- CCHCH(O)CC* → CCCHO* + CHC* on Ru(10-15): rev-vdW-DF2 (remark: this method missed its lab check) activation energy (Ea) relative to the adsorbed reactant state 0.99 eV
- dissociation of adsorbed CH3NCH2 into CH3NCH* and H* on Si-terminated C54 TiSi2(111): RPBE//rev-vdW-DF2 activation energy (Ea) relative to the adsorbed reactant state 0.99 eV, TS energy vs. gas-phase reactant 0.22 eV
- the reaction Co(tmeda)(CH3)Cl* → Co(tmeda)Cl* + CH3* on Al/Co-terminated CoAl(110), tmeda: tetramethylethylenediamine: RPBE//rev-vdW-DF2 (remark: may include the slab's own magnetism) activation energy (Ea) relative to the adsorbed reactant state 0.01 eV
- reaction Si(CH3)3(N(C(CH3)(NCH3))(CH3))* → Si(CH3)2(N(C(CH3)(NCH3))(CH3))* + CH3* on Ir(111): optB88-vdW//rev-vdW-DF2 (remark: the same calculation in rev-vdW-DF2 missed its lab check) activation energy (Ea) relative to the adsorbed reactant state 0.78 eV, TS energy vs. gas-phase reactant -1.17 eV
- the reaction chain-C6* → CCCCC* + C* on Mo(321), chain-C6: a chain of bare carbon atoms: RPBE//rev-vdW-DF2 activation energy (Ea) relative to the adsorbed reactant state 1.12 eV
- the reaction SiCl* → Cl* + Si* on Ru/Si-terminated CsCl-type RuSi(110): r²SCAN+rVV10//rev-vdW-DF2 (remark: the same calculation in rev-vdW-DF2 missed its lab check) activation energy (Ea) relative to the adsorbed reactant state 0.99 eV
- dissociation of adsorbed CH3CH(CH3)NCHCH3 into adsorbed CH3CH(CH3)NCCH3 and H on the Ni/Si-terminated NiSi(111) surface: rev-vdW-DF2 (remark: this method missed its lab check) activation energy (Ea) relative to the adsorbed reactant state 0.59 eV, TS energy vs. gas-phase reactant -1.60 eV
- reaction Co(tmeda)Cl* → CoCl* + tmeda* on Co/Si-terminated CoSi(100) precovered with 15.4 Si per nm², 1.56 nm² cell, tmeda: tetramethylethylenediamine: RPBE//rev-vdW-DF2 (remark: the surface itself rearranges; an adsorbed state may be short-lived; the saddle has no imaginary mode on a rigid slab; the layer is metastable; a lower path, on which other bonds change too, may exist; DFT didn't follow the whole path; the saddle is mainly another motion than the bond's breaking) activation energy (Ea) relative to the adsorbed reactant state 0.60 eV
- reaction Sc(Me-amd)* → Sc* + Me-amd* on Al/Sc-terminated Al3Sc(111), Me-amd: N,N'-dimethylacetamidinate: optB88-vdW//rev-vdW-DF2 (remark: the same calculation in rev-vdW-DF2 missed its lab check) activation energy (Ea) relative to the adsorbed reactant state 1.75 eV
- elementary step CH3NC* → CH2NC* + H* on the Si-terminated (011) surface of MnP-type RhSi (axes b < a < c): r²SCAN+rVV10//rev-vdW-DF2 (remark: the same calculation in rev-vdW-DF2 missed its lab check) activation energy (Ea) relative to the adsorbed reactant state 1.31 eV
- dissociation of adsorbed C2H4 into adsorbed CH2CH and H on C-precovered Rh(111) (4.0 C atoms per nm²), 1.01 nm² cell: rev-vdW-DF2 (remark: this method missed its lab check on clean surfaces' barriers) activation energy (Ea) relative to the adsorbed reactant state 0.57 eV, activation barrier for the back reaction starting from separately adsorbed products 0.42 eV, TS energy shift, covered minus clean surface, gas-referenced 0.28 eV
- decomposition CCN* → C2* + N* over Ni-terminated δ-Ni2Si(100), indexed with b < a < c: RPBE//rev-vdW-DF2 activation energy (Ea) relative to the adsorbed reactant state 2.12 eV
- the reaction AlH(CH3)2F* → AlH(CH3)F* + CH3* on Al-terminated Al3Ti(110): optB88-vdW//rev-vdW-DF2 (remark: the same calculation in rev-vdW-DF2 missed its lab check) activation energy (Ea) relative to the adsorbed reactant state 0.35 eV
- splitting of adsorbed cyclo[CH(SiI3)CHCHCHCH] into adsorbed Cp and adsorbed SiI3 on the Si-terminated (111) facet of CoSi2: optB88-vdW//rev-vdW-DF2 (remark: the same calculation in rev-vdW-DF2 missed its lab check) activation energy (Ea) relative to the adsorbed reactant state 1.05 eV, TS energy vs. gas-phase reactant -0.17 eV
- reaction Hf(N(CH3)2)N* → HfN* + N(CH3)2* on Hf/N-terminated HfN(100): optB88-vdW//rev-vdW-DF2 (remark: the same calculation in rev-vdW-DF2 missed its lab check; the program warned about an electronic state) activation energy (Ea) relative to the adsorbed reactant state 0.91 eV
- the reaction SiBr2Cl* → SiBr2* + Cl* on Si-terminated TaSi2(10-12): rev-vdW-DF2 (remark: this method missed its lab check) activation energy (Ea) relative to the adsorbed reactant state 0.15 eV